Calculated properties

Formula  Case  Theory  Remark  Result
adsorbed atomic F on GaN(10-10) with all top Ga sites OH-terminated and all top N sites H-terminated (one per site)  surface concentration 1.01E14 cm-2  ωB97M-V//r2SCAN+rVV10  not checked against measurements; a bond of the surface opens  adsorption energy (negative if bound) -1.60 eV; adsorption energy (against half a free F2 molecule) -0.78 eV
H-H bond scission in adsorbed H2 to give 2 H* on Ir(111) precovered by 15.5 Zn nm⁻²  1.03 nm² of surface per periodic cell  rev-vdW-DF2  this method missed its lab check on clean surfaces' barriers; only an estimate, as no saddle converged  activation barrier from the adsorbed reactant 1.46 eV; reverse activation barrier from the separately adsorbed products 0.61 eV; energy of the transition state relative to the gas-phase reactant 1.43 eV
rock-salt MgO with 2 Be for Mg in 16 formula units  one quasi-random cell, (001) film at -1% biaxial strain, space group P1, pseudocubic axes a ≤ b, single domain at 0 K and fixed strain  DFT (PBEsol)  the same calculation in r2SCAN+rVV10 missed its lab check; r2SCAN+rVV10 misses the rise in permittivity seen in real (Be,Mg)O films  mean static permittivity 10.3; static permittivity normal to the film 10.9; static permittivity along a 9.50; static permittivity along b 10.4; static permittivity along c 10.9
Cl-terminated Si(001)-(2×1) under +3.0% biaxial strain  reaction Ge (second layer) + Si (top layer) → Ge (top layer) + Si (second layer) (direct exchange between the top two layers; the two bonded atoms swap places directly, with no adatom or vacancy to help), cell cross-section 2.51 nm² parallel to the surface  r2SCAN+rVV10  not checked against measurements  reaction energy 0.35 eV